Crystal & Space group & Theory & Result \\
\hline
CrMoF$_6$ & R$\bar{3}$ & r2SCAN+U & rms atomic displacement of chromium per Cartesian direction at 298 K 0.072 angstrom; rms atomic displacement of molybdenum per Cartesian direction at 298 K 0.071 angstrom; rms atomic displacement of fluorine per Cartesian direction at 298 K 0.105 angstrom \\
Cs$_2$VF$_6$ & Cmcm & r2SCAN+U & rms atomic displacement of cesium per Cartesian direction at 298 K 0.142 angstrom; rms atomic displacement of vanadium per Cartesian direction at 298 K 0.116 angstrom; rms atomic displacement of fluorine per Cartesian direction at 298 K 0.165 angstrom \\
YBiFe$_2$O$_6$ & R3 & r2SCAN+U & rms atomic displacement of yttrium per Cartesian direction at 298 K 0.077 angstrom; rms atomic displacement of bismuth per Cartesian direction at 298 K 0.077 angstrom; rms atomic displacement of iron per Cartesian direction at 298 K 0.069 angstrom; rms atomic displacement of oxygen per Cartesian direction at 298 K 0.084 angstrom \\
Ba2Pd(PO4)2 & C2/m & r²SCAN & rms atomic displacement of barium per Cartesian direction at 298 K 0.092 angstrom; rms atomic displacement of palladium per Cartesian direction at 298 K 0.080 angstrom; rms atomic displacement of phosphorus per Cartesian direction at 298 K 0.081 angstrom; rms atomic displacement of oxygen per Cartesian direction at 298 K 0.105 angstrom \\
CsHo$_2$Ag$_3$Te$_5$ & Cmcm & r2SCAN+rVV10 & rms atomic displacement of cesium per Cartesian direction at 298 K 0.140 angstrom; rms atomic displacement of silver per Cartesian direction at 298 K 0.151 angstrom; rms atomic displacement of holmium per Cartesian direction at 298 K 0.112 angstrom; rms atomic displacement of tellurium per Cartesian direction at 298 K 0.112 angstrom \\
AgRuTeO$_6$ & P$\bar{3}$1c & r²SCAN & rms atomic displacement of silver per Cartesian direction at 298 K 0.104 angstrom; rms atomic displacement of ruthenium per Cartesian direction at 298 K 0.077 angstrom; rms atomic displacement of tellurium per Cartesian direction at 298 K 0.076 angstrom; rms atomic displacement of oxygen per Cartesian direction at 298 K 0.095 angstrom \\
CoCr$_2$Se$_3$S & Cm & r²SCAN & rms atomic displacement of cobalt per Cartesian direction at 298 K 0.102 angstrom; rms atomic displacement of chromium per Cartesian direction at 298 K 0.078 angstrom; rms atomic displacement of selenium per Cartesian direction at 298 K 0.078 angstrom; rms atomic displacement of sulfur per Cartesian direction at 298 K 0.080 angstrom \\
Ca$_2$ZnAsP & Cmc2$_1$ & r²SCAN & rms atomic displacement of calcium per Cartesian direction at 298 K 0.100 angstrom; rms atomic displacement of zinc per Cartesian direction at 298 K 0.102 angstrom; rms atomic displacement of arsenic per Cartesian direction at 298 K 0.085 angstrom; rms atomic displacement of phosphorus per Cartesian direction at 298 K 0.093 angstrom \\
Ca$_4$GeP$_4$ & P4$_2$/nmc & r²SCAN & rms atomic displacement of calcium per Cartesian direction at 298 K 0.102 angstrom; rms atomic displacement of germanium per Cartesian direction at 298 K 0.085 angstrom; rms atomic displacement of phosphorus per Cartesian direction at 298 K 0.095 angstrom \\
Hf6Pt7Al16 & Fm-3m & r²SCAN & rms atomic displacement of hafnium per Cartesian direction at 298 K 0.068 angstrom; rms atomic displacement of platinum per Cartesian direction at 298 K 0.068 angstrom; rms atomic displacement of aluminum per Cartesian direction at 298 K 0.072 angstrom \\
GaGeS & R$\bar{3}$m & r2SCAN+rVV10 & rms atomic displacement of gallium per Cartesian direction at 298 K 0.105 angstrom; rms atomic displacement of germanium per Cartesian direction at 298 K 0.108 angstrom; rms atomic displacement of sulfur per Cartesian direction at 298 K 0.105 angstrom \\
Ba$_2$In$_2$O$_5$ & C2/m & r²SCAN & rms atomic displacement of barium per Cartesian direction at 298 K 0.097 angstrom; rms atomic displacement of indium per Cartesian direction at 298 K 0.079 angstrom; rms atomic displacement of oxygen per Cartesian direction at 298 K 0.107 angstrom \\
RbBS$_3$ & P2$_1$/c & r²SCAN & rms atomic displacement of rubidium per Cartesian direction at 298 K 0.181 angstrom; rms atomic displacement of boron per Cartesian direction at 298 K 0.121 angstrom; rms atomic displacement of sulfur per Cartesian direction at 298 K 0.135 angstrom \\
Zn$_2$SiO$_5$ & Imm2 & r²SCAN & rms atomic displacement of zinc per Cartesian direction at 298 K 0.092 angstrom; rms atomic displacement of silicon per Cartesian direction at 298 K 0.078 angstrom; rms atomic displacement of oxygen per Cartesian direction at 298 K 0.106 angstrom \\
W$_3$O$_8$ & Pbam & r2SCAN+U & rms atomic displacement of tungsten per Cartesian direction at 298 K 0.056 angstrom; rms atomic displacement of oxygen per Cartesian direction at 298 K 0.080 angstrom \\
Zr$_2$TiNi$_4$Sb$_4$ & I$\bar{4}$2m & r²SCAN & rms atomic displacement of zirconium per Cartesian direction at 298 K 0.062 angstrom; rms atomic displacement of titanium per Cartesian direction at 298 K 0.070 angstrom; rms atomic displacement of nickel per Cartesian direction at 298 K 0.071 angstrom; rms atomic displacement of antimony per Cartesian direction at 298 K 0.069 angstrom \\
Y$_4$CoCr$_3$O$_{12}$ & P$\bar{1}$ & r2SCAN+U & rms atomic displacement of yttrium per Cartesian direction at 298 K 0.063 angstrom; rms atomic displacement of cobalt per Cartesian direction at 298 K 0.051 angstrom; rms atomic displacement of chromium per Cartesian direction at 298 K 0.053 angstrom; rms atomic displacement of oxygen per Cartesian direction at 298 K 0.070 angstrom \\
Ba$_3$CrNb$_2$O$_9$ & P$\bar{3}$m1 & r2SCAN+U & rms atomic displacement of barium per Cartesian direction at 298 K 0.072 angstrom; rms atomic displacement of chromium per Cartesian direction at 298 K 0.055 angstrom; rms atomic displacement of niobium per Cartesian direction at 298 K 0.053 angstrom; rms atomic displacement of oxygen per Cartesian direction at 298 K 0.075 angstrom \\
Mg$_2$CdS$_3$ & Fdd2 & r²SCAN & rms atomic displacement of magnesium per Cartesian direction at 298 K 0.115 angstrom; rms atomic displacement of cadmium per Cartesian direction at 298 K 0.125 angstrom; rms atomic displacement of sulfur per Cartesian direction at 298 K 0.109 angstrom \\
La2ScAlS6 & P2_1/c & r²SCAN & rms atomic displacement of lanthanum per Cartesian direction at 298 K 0.095 angstrom; rms atomic displacement of scandium per Cartesian direction at 298 K 0.086 angstrom; rms atomic displacement of aluminum per Cartesian direction at 298 K 0.092 angstrom; rms atomic displacement of sulfur per Cartesian direction at 298 K 0.092 angstrom \\
RbMg4Sb3 & P4/mmm & r2SCAN+rVV10 & rms atomic displacement of rubidium per Cartesian direction at 298 K 0.188 angstrom; rms atomic displacement of magnesium per Cartesian direction at 298 K 0.125 angstrom; rms atomic displacement of antimony per Cartesian direction at 298 K 0.113 angstrom \\
Ni$_2$GaSe$_2$S & Cc & r²SCAN & rms atomic displacement of nickel per Cartesian direction at 298 K 0.109 angstrom; rms atomic displacement of gallium per Cartesian direction at 298 K 0.101 angstrom; rms atomic displacement of selenium per Cartesian direction at 298 K 0.095 angstrom; rms atomic displacement of sulfur per Cartesian direction at 298 K 0.100 angstrom \\
brannerite-type MgV2O6 & C2/m & r2SCAN+rVV10 & rms atomic displacement of magnesium per Cartesian direction at 298 K 0.090 angstrom; rms atomic displacement of vanadium per Cartesian direction at 298 K 0.081 angstrom; rms atomic displacement of oxygen per Cartesian direction at 298 K 0.103 angstrom \\
CaFeSn$_2$O$_6$ & P4$_2$/nmc & r2SCAN+U & rms atomic displacement of calcium per Cartesian direction at 298 K 0.094 angstrom; rms atomic displacement of iron per Cartesian direction at 298 K 0.080 angstrom; rms atomic displacement of tin per Cartesian direction at 298 K 0.055 angstrom; rms atomic displacement of oxygen per Cartesian direction at 298 K 0.082 angstrom \\
InGa$_3$N$_4$ & P$\bar{4}$3m & r²SCAN & rms atomic displacement of indium per Cartesian direction at 298 K 0.063 angstrom; rms atomic displacement of gallium per Cartesian direction at 298 K 0.061 angstrom; rms atomic displacement of nitrogen per Cartesian direction at 298 K 0.065 angstrom \\
C15 TaV2 & Fd-3m & r²SCAN & rms atomic displacement of tantalum per Cartesian direction at 298 K 0.064 angstrom; rms atomic displacement of vanadium per Cartesian direction at 298 K 0.071 angstrom \\
KSnAs & P6$_3$mc & r2SCAN+rVV10 & rms atomic displacement of potassium per Cartesian direction at 298 K 0.151 angstrom; rms atomic displacement of tin per Cartesian direction at 298 K 0.122 angstrom; rms atomic displacement of arsenic per Cartesian direction at 298 K 0.123 angstrom \\
AgCoIrF$_6$ & P$\bar{3}$1c & r2SCAN+U & rms atomic displacement of silver per Cartesian direction at 298 K 0.123 angstrom; rms atomic displacement of cobalt per Cartesian direction at 298 K 0.120 angstrom; rms atomic displacement of iridium per Cartesian direction at 298 K 0.106 angstrom; rms atomic displacement of fluorine per Cartesian direction at 298 K 0.145 angstrom \\
Mn$_3$B$_4$ & Immm & r²SCAN & rms atomic displacement of manganese per Cartesian direction at 298 K 0.053 angstrom; rms atomic displacement of boron per Cartesian direction at 298 K 0.062 angstrom \\
corundum-type In$_2$O$_3$ & - & r²SCAN & rms atomic displacement of indium per Cartesian direction at 298 K 0.065 angstrom; rms atomic displacement of oxygen per Cartesian direction at 298 K 0.076 angstrom \\
CoIn$_2$SnO$_6$ & R3 & r2SCAN+U & rms atomic displacement of cobalt per Cartesian direction at 298 K 0.072 angstrom; rms atomic displacement of indium per Cartesian direction at 298 K 0.065 angstrom; rms atomic displacement of tin per Cartesian direction at 298 K 0.059 angstrom; rms atomic displacement of oxygen per Cartesian direction at 298 K 0.075 angstrom \\
V$_2$SiO$_4$ & Fd$\bar{3}$m & r2SCAN+U & rms atomic displacement of vanadium per Cartesian direction at 298 K 0.058 angstrom; rms atomic displacement of silicon per Cartesian direction at 298 K 0.053 angstrom; rms atomic displacement of oxygen per Cartesian direction at 298 K 0.066 angstrom \\